Relaxed structures from a DFT study of the reaction O-Ti(OiPr)3* + O → O-Ti(OiPr)2(OCMe2)* + OH (hydrogen abstraction by a radical; following O-H* + Ti(OiPr)4 → O-Ti(OiPr)3* + iPrOH; the grafted Ti is bonded to one O and one OH of the surface) on hydroxylated anatase TiO2(001), with 4.7 terminal OH per nm²

They can include metastable forms and reference structures, such as a clean host or a free molecule. Learned potentials proposed many of the starting structures, and made any amorphous part.

A slab (C9H31O81Ti37, net moment 1 μB), relaxed in r2SCAN+rVV10 with the first 63 atoms held:
158
Lattice="11.3252 0 0 0 11.3252 0 0 0 30" pbc="T T F"
H 8.209 0.358 6
H 1.219 0.565 6.51
H 5.074 3.08 6.616
O 7.602 0.597 6.709
H 11.316 2.146 6.725
O 0.296 0.587 6.818
O 3.492 0.589 6.821
H 3.692 1.567 6.768
H 7.426 2.144 6.76
O 11.254 3.138 6.788
O 4.137 3.077 6.883
O 7.269 3.125 6.881
O 0.017 5.879 7.621
O 3.733 5.895 7.627
O 7.56 5.909 7.598
O 11.28 9.149 7.622
O 3.805 9.166 7.598
O 7.571 9.197 7.658
Ti 11.31 4.165 8.206
Ti 3.755 10.856 8.22
Ti 7.536 10.867 8.233
Ti 3.772 4.221 8.28
Ti 7.527 4.213 8.252
Ti 11.322 10.812 8.269
Ti -0.001 7.499 8.414
Ti 3.772 7.538 8.405
Ti 7.549 7.511 8.417
O 9.453 11.131 8.65
O 5.666 11.151 8.643
O 1.91 3.917 8.657
O 9.411 4.004 8.693
O 5.644 4.198 8.778
O 5.663 7.532 8.775
O 9.434 7.519 8.785
O 1.884 7.566 8.78
O 1.871 10.9 8.752
O 3.765 3.738 10.233
O 7.541 3.722 10.218
O 11.323 3.737 10.187
O 7.551 11.246 10.197
O 11.315 11.25 10.237
O 3.781 11.277 10.204
O 3.774 7.502 10.328
O 7.546 7.479 10.333
O 11.324 7.494 10.337
Ti 1.874 3.714 10.639
Ti 9.431 3.734 10.633
Ti 5.655 11.305 10.639
Ti 9.438 11.298 10.65
Ti 5.659 3.75 10.664
Ti 1.887 7.501 10.727
Ti 5.658 7.518 10.728
Ti 9.437 7.51 10.728
Ti 1.89 11.271 10.658
O 1.876 1.839 11.058
O 5.665 1.846 11.06
O 9.434 1.844 11.06
O 1.883 5.615 11.093
O 5.657 5.632 11.125
O 9.435 5.617 11.103
O 1.894 9.389 11.119
O 5.66 9.404 11.093
O 9.427 9.398 11.096
O 1.894 11.289 12.649
O 5.657 11.288 12.612
O 9.44 11.303 12.649
O 1.871 3.72 12.674
O 5.659 3.726 12.697
O 9.443 3.733 12.685
O 1.892 7.495 12.705
O 5.654 7.513 12.704
O 9.415 7.523 12.665
Ti 1.89 9.403 13.027
Ti 5.659 9.412 13.018
Ti 9.424 9.418 13.013
Ti 1.9 1.835 13.086
Ti 5.659 1.831 13.065
Ti 9.445 1.869 13.081
Ti 1.878 5.583 13.089
Ti 5.654 5.594 13.101
Ti 9.411 5.619 13.068
O 3.774 9.419 13.438
O 7.543 9.424 13.436
O 11.32 9.413 13.422
O 3.781 1.841 13.527
O 7.57 1.815 13.527
O 7.529 5.615 13.55
O 11.32 5.65 13.533
O 11.322 1.824 13.56
O 3.755 5.626 13.577
O 5.677 1.434 14.989
O 9.43 6.08 14.972
O 1.881 9.431 15.001
O 5.657 9.421 15.002
O 9.435 9.36 14.99
O 1.912 1.579 15.056
O 9.431 1.764 15.145
O 5.661 5.768 15.135
O 1.834 5.718 15.157
Ti 3.774 9.381 15.337
Ti 7.546 9.395 15.341
Ti 11.316 9.419 15.31
Ti 11.294 6.09 15.442
Ti 0.02 1.45 15.5
Ti 3.803 1.352 15.481
Ti 7.561 1.392 15.456
Ti 3.778 6.02 15.506
Ti 7.553 6.078 15.492
O 0.055 7.748 16.096
O 3.731 7.71 16.104
O 7.505 7.755 16.148
O 7.613 11.051 16.123
O 11.281 11.08 16.095
O 3.754 11.005 16.181
O 3.999 2.393 16.927
O 7.161 2.532 16.885
H 3.939 3.401 16.944
H 7.633 4.011 16.905
H 9.683 4.917 16.918
O 7.955 4.962 16.872
O 10.68 4.991 16.912
O 0.248 2.488 16.978
O 3.766 4.915 16.974
H 6.202 2.545 17.058
H 2.941 4.981 17.53
H 2.113 0.12 17.773
H 1.752 7.148 17.941
Ti 0.311 3.808 18.204
H 9.361 1.45 18.383
O 1.563 5.164 18.376
H 0.575 0.449 18.591
C 1.643 0.331 18.742
C 1.611 6.523 18.833
H 10.793 6.814 18.83
H 8.311 3.588 19.118
H 4.265 0.825 19.205
H 3.733 6.397 19.225
C 2.277 1.552 19.292
O 1.716 2.65 19.305
C 9.123 1.626 19.432
O 10.319 3.722 19.374
H 1.871 10.797 19.378
C 0.312 6.911 19.513
H 8.151 1.172 19.631
C 9.08 3.111 19.736
C 2.816 6.675 19.745
H 0.364 7.95 19.843
C 3.644 1.426 19.872
H 4.087 2.405 20.028
H 9.874 1.135 20.058
H 2.909 7.713 20.071
H 0.136 6.279 20.388
H 2.702 6.04 20.627
H 3.574 0.891 20.824
C 8.82 3.41 21.2
H 8.808 4.485 21.376
H 7.855 2.997 21.501
H 9.598 2.961 21.821

A slab (C9H31O81Ti37, net moment 1 μB), relaxed in r2SCAN+rVV10 with the first 63 atoms held:
158
Lattice="11.3252 0 0 0 11.3252 0 0 0 30" pbc="T T F"
H 8.209 0.358 6
H 1.219 0.565 6.51
H 5.074 3.08 6.616
O 7.602 0.597 6.709
H 11.316 2.146 6.725
O 0.296 0.587 6.818
O 3.492 0.589 6.821
H 3.692 1.567 6.768
H 7.426 2.144 6.76
O 11.254 3.138 6.788
O 4.137 3.077 6.883
O 7.269 3.125 6.881
O 0.017 5.879 7.621
O 3.733 5.895 7.627
O 7.56 5.909 7.598
O 11.28 9.149 7.622
O 3.805 9.166 7.598
O 7.571 9.197 7.658
Ti 11.31 4.165 8.206
Ti 3.755 10.856 8.22
Ti 7.536 10.867 8.233
Ti 3.772 4.221 8.28
Ti 7.527 4.213 8.252
Ti 11.322 10.812 8.269
Ti -0.001 7.499 8.414
Ti 3.772 7.538 8.405
Ti 7.549 7.511 8.417
O 9.453 11.131 8.65
O 5.666 11.151 8.643
O 1.91 3.917 8.657
O 9.411 4.004 8.693
O 5.644 4.198 8.778
O 5.663 7.532 8.775
O 9.434 7.519 8.785
O 1.884 7.566 8.78
O 1.871 10.9 8.752
O 3.765 3.738 10.233
O 7.541 3.722 10.218
O 11.323 3.737 10.187
O 7.551 11.246 10.197
O 11.315 11.25 10.237
O 3.781 11.277 10.204
O 3.774 7.502 10.328
O 7.546 7.479 10.333
O 11.324 7.494 10.337
Ti 1.874 3.714 10.639
Ti 9.431 3.734 10.633
Ti 5.655 11.305 10.639
Ti 9.438 11.298 10.65
Ti 5.659 3.75 10.664
Ti 1.887 7.501 10.727
Ti 5.658 7.518 10.728
Ti 9.437 7.51 10.728
Ti 1.89 11.271 10.658
O 1.876 1.839 11.058
O 5.665 1.846 11.06
O 9.434 1.844 11.06
O 1.883 5.615 11.093
O 5.657 5.632 11.125
O 9.435 5.617 11.103
O 1.894 9.389 11.119
O 5.66 9.404 11.093
O 9.427 9.398 11.096
O 1.904 11.289 12.645
O 5.654 11.287 12.613
O 9.43 11.303 12.644
O 1.87 3.722 12.674
O 5.655 3.729 12.696
O 9.444 3.733 12.685
O 1.887 7.496 12.707
O 5.653 7.513 12.704
O 9.421 7.522 12.672
Ti 1.89 9.406 13.026
Ti 5.659 9.413 13.018
Ti 9.427 9.418 13.014
Ti 1.904 1.837 13.078
Ti 5.658 1.834 13.061
Ti 9.439 1.866 13.076
Ti 1.872 5.586 13.09
Ti 5.655 5.597 13.105
Ti 9.413 5.615 13.075
O 3.774 9.416 13.439
O 7.543 9.425 13.435
O 11.321 9.438 13.423
O 3.781 1.844 13.522
O 7.562 1.82 13.518
O 11.323 1.816 13.544
O 11.323 5.658 13.539
O 3.75 5.634 13.584
O 7.529 5.621 13.558
O 5.673 1.435 14.985
O 1.914 1.564 15.043
O 9.436 6.024 14.993
O 1.883 9.438 14.998
O 5.657 9.409 15.001
O 9.437 9.378 14.991
O 9.423 1.734 15.121
O 5.659 5.762 15.143
O 1.83 5.715 15.174
Ti 3.772 9.379 15.339
Ti 7.547 9.397 15.337
Ti 11.319 9.448 15.313
Ti 7.556 1.389 15.447
Ti 3.798 1.346 15.474
Ti 0.022 1.453 15.473
Ti 3.776 6.02 15.509
Ti 7.553 6.071 15.509
Ti 11.299 6.105 15.457
O 3.728 7.708 16.107
O 0.054 7.767 16.078
O 7.518 7.753 16.141
O 7.599 11.05 16.123
O 11.292 11.095 16.116
O 3.765 11.003 16.181
O 0.204 2.622 16.842
O 3.994 2.394 16.919
O 7.171 2.544 16.867
H 3.938 3.403 16.922
H 7.653 4.038 16.936
O 7.934 5 16.929
H 6.211 2.567 17.028
O 3.759 4.912 16.984
H 9.726 5.047 17.04
O 10.718 5.125 17.038
H 2.938 4.956 17.541
H 1.571 7.013 17.979
Ti 0.28 3.779 18.212
H 9.449 1.359 18.292
H 3.369 0.241 18.412
O 1.611 5.042 18.536
C 1.596 6.432 18.91
H 8.277 3.41 19.074
H 3.757 6.493 19.056
O 1.446 2.296 19.152
H 10.776 6.577 19.17
C 9.202 1.492 19.346
H 1.91 11.172 19.336
C 2.838 0.414 19.358
C 2.569 1.872 19.433
O 10.27 3.658 19.363
H 8.261 0.973 19.534
H 4.626 2.427 19.538
H 3.474 3.803 19.583
C 9.065 2.963 19.689
C 2.882 6.745 19.656
C 0.365 6.758 19.735
C 3.658 2.778 19.892
H 2.925 7.812 19.886
H 9.987 1.033 19.951
H 0.383 7.811 20.023
H 3.498 0.084 20.162
H 0.345 6.151 20.643
H 2.919 6.189 20.596
H 3.668 2.736 20.988
C 8.768 3.208 21.156
H 7.822 2.736 21.43
H 8.696 4.277 21.359
H 9.559 2.785 21.779

A slab (C9H31O81Ti37, net moment 1 μB), relaxed in r2SCAN+rVV10 with the first 63 atoms held:
158
Lattice="11.3252 0 0 0 11.3252 0 0 0 30" pbc="T T F"
H 8.209 0.358 6
H 1.219 0.565 6.51
H 5.074 3.08 6.616
O 7.602 0.597 6.709
H 11.316 2.146 6.725
O 0.296 0.587 6.818
O 3.492 0.589 6.821
H 3.692 1.567 6.768
H 7.426 2.144 6.76
O 11.254 3.138 6.788
O 4.137 3.077 6.883
O 7.269 3.125 6.881
O 0.017 5.879 7.621
O 3.733 5.895 7.627
O 7.56 5.909 7.598
O 11.28 9.149 7.622
O 3.805 9.166 7.598
O 7.571 9.197 7.658
Ti 11.31 4.165 8.206
Ti 3.755 10.856 8.22
Ti 7.536 10.867 8.233
Ti 3.772 4.221 8.28
Ti 7.527 4.213 8.252
Ti 11.322 10.812 8.269
Ti -0.001 7.499 8.414
Ti 3.772 7.538 8.405
Ti 7.549 7.511 8.417
O 9.453 11.131 8.65
O 5.666 11.151 8.643
O 1.91 3.917 8.657
O 9.411 4.004 8.693
O 5.644 4.198 8.778
O 5.663 7.532 8.775
O 9.434 7.519 8.785
O 1.884 7.566 8.78
O 1.871 10.9 8.752
O 3.765 3.738 10.233
O 7.541 3.722 10.218
O 11.323 3.737 10.187
O 7.551 11.246 10.197
O 11.315 11.25 10.237
O 3.781 11.277 10.204
O 3.774 7.502 10.328
O 7.546 7.479 10.333
O 11.324 7.494 10.337
Ti 1.874 3.714 10.639
Ti 9.431 3.734 10.633
Ti 5.655 11.305 10.639
Ti 9.438 11.298 10.65
Ti 5.659 3.75 10.664
Ti 1.887 7.501 10.727
Ti 5.658 7.518 10.728
Ti 9.437 7.51 10.728
Ti 1.89 11.271 10.658
O 1.876 1.839 11.058
O 5.665 1.846 11.06
O 9.434 1.844 11.06
O 1.883 5.615 11.093
O 5.657 5.632 11.125
O 9.435 5.617 11.103
O 1.894 9.389 11.119
O 5.66 9.404 11.093
O 9.427 9.398 11.096
O 1.892 11.289 12.649
O 5.655 11.288 12.613
O 9.438 11.303 12.649
O 1.87 3.72 12.674
O 5.657 3.726 12.696
O 9.442 3.733 12.684
O 1.891 7.495 12.705
O 5.652 7.513 12.704
O 9.413 7.523 12.664
Ti 1.889 9.404 13.026
Ti 5.658 9.413 13.018
Ti 9.423 9.418 13.012
Ti 1.899 1.837 13.086
Ti 5.659 1.832 13.065
Ti 9.445 1.869 13.08
Ti 1.876 5.584 13.089
Ti 5.652 5.595 13.101
Ti 9.409 5.618 13.068
O 3.772 9.418 13.438
O 7.542 9.424 13.436
O 11.318 9.414 13.421
O 3.78 1.841 13.527
O 7.568 1.816 13.527
O 11.319 5.651 13.532
O 11.321 1.824 13.559
O 3.754 5.627 13.577
O 7.528 5.615 13.55
O 5.676 1.438 14.99
O 9.43 6.077 14.974
O 1.879 9.432 15
O 5.656 9.421 15.001
O 9.434 9.359 14.99
O 1.91 1.579 15.055
O 9.429 1.766 15.144
O 5.66 5.767 15.135
O 1.833 5.718 15.157
Ti 3.772 9.381 15.337
Ti 7.545 9.394 15.339
Ti 11.314 9.42 15.309
Ti 11.294 6.091 15.442
Ti 3.801 1.353 15.481
Ti 7.559 1.393 15.456
Ti 0.018 1.452 15.498
Ti 3.777 6.019 15.506
Ti 7.552 6.076 15.493
O 0.055 7.749 16.094
O 3.73 7.71 16.102
O 7.502 7.754 16.147
O 7.613 11.051 16.12
O 11.278 11.083 16.091
O 3.753 11.005 16.18
O 3.993 2.392 16.929
O 7.163 2.529 16.889
H 3.936 3.401 16.946
H 7.634 4.011 16.909
H 9.687 4.92 16.92
O 7.955 4.962 16.874
O 10.683 4.997 16.918
O 0.246 2.492 16.975
O 3.765 4.916 16.976
H 6.205 2.542 17.063
H 2.943 4.984 17.535
H 2.097 0.117 17.765
H 1.742 7.149 17.945
Ti 0.313 3.809 18.205
H 9.386 1.435 18.388
O 1.564 5.164 18.387
H 0.56 0.457 18.579
C 1.627 0.328 18.734
C 1.607 6.526 18.839
H 10.787 6.805 18.845
H 8.316 3.565 19.119
H 4.254 0.813 19.187
H 3.731 6.411 19.226
C 2.27 1.542 19.288
O 1.72 2.646 19.301
C 9.145 1.611 19.438
O 10.323 3.716 19.378
H 1.843 10.79 19.367
C 0.309 6.908 19.523
H 8.178 1.148 19.637
C 9.088 3.096 19.738
C 2.814 6.688 19.747
H 0.356 7.949 19.85
C 3.635 1.398 19.87
H 9.901 1.129 20.064
H 4.082 2.371 20.052
H 2.903 7.728 20.066
H 0.14 6.278 20.401
H 2.706 6.058 20.633
H 3.562 0.837 20.807
C 8.823 3.396 21.201
H 8.805 4.472 21.375
H 7.859 2.979 21.5
H 9.602 2.953 21.825
